crystal & symmetry & case & method & mean in-plane normal stress in the tension-positive convention [GPa] \\
\hline
zircon ScVO$_{4}$ & - & (110) biaxial strain, ε$_{∥}$ = +3%, ε$_{⊥}$ = 0 & r2SCAN & 9.789 \\
SrNb$_{2}$O$_{6}$ & P$\bar{3}$1m, trigonal & (0001) biaxial strain, ε$_{∥}$ = -2.4%, ε$_{⊥}$ = 0 & r2SCAN & -9.859 \\